GGA-PBEsol predicts that a nanosheet of As5P (biaxial strain ε_∥ = +0.75%) has a lowest Γ-point phonon frequency excluding acoustic modes (imaginary reported as negative) of -34.84 1/cm.
SevenNet-0 (machine-learned potential) gives the hafnium tungsten oxide HfWO4 in I-4m2, tetragonal (remark: doubtful: it relaxed to a cell whose proportions differ from the given one's by over 8%) a lowest Γ-point phonon frequency excluding acoustic modes (imaginary reported as negative) of 78.90 1/cm.
rev-vdW-DF2 predicts that SiH8 in I-4m2 (at 2 GPa) has a lowest Γ-point phonon frequency excluding acoustic modes (imaginary reported as negative) of 87.00 1/cm.
MACE-MPA-0 (machine-learned potential) gives Ti4N2O5 in I4cm, tetragonal a lowest Γ-point phonon frequency excluding acoustic modes (imaginary reported as negative) of 76.78 1/cm.
GGA-PBEsol gives the yttrium gold oxide YAuO2 in P6_3/mmc, hexagonal (-1.5% uniaxial strain parallel to [11-20]) a lowest Γ-point phonon frequency excluding acoustic modes (imaginary reported as negative) of 23.75 1/cm, an average high-frequency dielectric constant of 5.743 and a directionally averaged long-wavelength refractive index of 2.396.
PET-OMat-S (machine-learned potential) gives HgCdSeTe in P-4m2, tetragonal a lowest Γ-point phonon frequency excluding acoustic modes (imaginary reported as negative) of 23.41 1/cm.
PET-OMAD-S (machine-learned potential) gives the Nb-Pt-Pd compound Nb2PtPd3 in Pmm2, orthorhombic a lowest Γ-point phonon frequency excluding acoustic modes (imaginary reported as negative) of 73.92 1/cm.
PET-OMat-S (machine-learned potential) predicts that LaMn2Sn2 in I4/mmm has a lowest Γ-point phonon frequency excluding acoustic modes (imaginary reported as negative) of 48.15 1/cm.
MACE-MPA-0 (machine-learned potential) predicts that TaWMo2Si2Ge6 in Imm2, orthorhombic has a lowest Γ-point phonon frequency excluding acoustic modes (imaginary reported as negative) of 111.4 1/cm.
MACE-MPA-0 (machine-learned potential) gives the uranium zirconium oxide UZr2O6 in C2/m, monoclinic a lowest Γ-point phonon frequency excluding acoustic modes (imaginary reported as negative) of 76.83 1/cm.
MACE-MPA-0 (machine-learned potential) predicts that the hafnium niobium phosphide HfNb2P in Cmcm, orthorhombic has a lowest Γ-point phonon frequency excluding acoustic modes (imaginary reported as negative) of 73.29 1/cm.
SevenNet-l3i5 (machine-learned potential) predicts that the Ru-Cu compound Ru3Cu2 in R-3m, rhombohedral has a lowest Γ-point phonon frequency excluding acoustic modes (imaginary reported as negative) of 38.42 1/cm.
MACE-MPA-0 (machine-learned potential) predicts that the calcium molybdenum tungsten oxide Ca6MoW3O18 in R3, rhombohedral has a lowest Γ-point phonon frequency excluding acoustic modes (imaginary reported as negative) of 58.40 1/cm.
DFT-LDA predicts that the sodium lithium cobalt hydride Na2LiCoH6 in P-3m1, trigonal has a lowest Γ-point phonon frequency excluding acoustic modes (imaginary reported as negative) of 149.7 1/cm.
r²SCAN gives the potassium cadmium indium chloride KCdInCl6 in P312, trigonal a lowest Γ-point phonon frequency excluding acoustic modes (imaginary reported as negative) of 50.91 1/cm.
PET-OMat-S (machine-learned potential) predicts that GeBi2S2Te2 in Pmm2, orthorhombic has a lowest Γ-point phonon frequency excluding acoustic modes (imaginary reported as negative) of -137.5 1/cm.
PET-OMat-S (machine-learned potential) predicts that SrPdNiBiSb in P4/nmm, tetragonal has a lowest Γ-point phonon frequency excluding acoustic modes (imaginary reported as negative) of 23.64 1/cm.
rVV10 predicts that C2Cl4N3As in Cmcm, orthorhombic has a lowest Γ-point phonon frequency excluding acoustic modes (imaginary reported as negative) of 35.88 1/cm.
r2SCAN+D3(BJ) gives C2H6Cl5TaTe in Cmc2_1, orthorhombic a lowest Γ-point phonon frequency excluding acoustic modes (imaginary reported as negative) of 14.75 1/cm.
SevenNet-0 (machine-learned potential) gives Y8S3 in R-3m a lowest Γ-point phonon frequency excluding acoustic modes (imaginary reported as negative) of 22.68 1/cm.
PET-OMAD-S (machine-learned potential) gives Hf3Zr2RuN6 in P3m1 a lowest Γ-point phonon frequency excluding acoustic modes (imaginary reported as negative) of -139.9 1/cm.
GGA-PBEsol gives KP3O8 in C2/m, monoclinic a lowest Γ-point phonon frequency excluding acoustic modes (imaginary reported as negative) of -38.68 1/cm, an average high-frequency dielectric constant of 2.660, an absorption edge at α = 10 μm⁻¹ of 6.588 eV, a R(589 nm) of 6.791 %, an index of refraction at 589 nm of 1.705 and a k (589 nm) of 0.000.
r²SCAN predicts that the niobium chromium aluminum germanide Nb3CrAl2Ge2 in P3m1, trigonal (remark: not the ground state; doubtful) has a lowest Γ-point phonon frequency excluding acoustic modes (imaginary reported as negative) of 34.91 1/cm.
vdW-DF3-opt1 predicts that the barium lead bromide BaPbBr in R-3m, rhombohedral has a lowest Γ-point phonon frequency excluding acoustic modes (imaginary reported as negative) of 52.64 1/cm.